ordered In0.25Ga0.75Se, two-dimensional crystal / MACE-MPA-0 (machine-learned potential) / heat of formation -0.58 eV per atom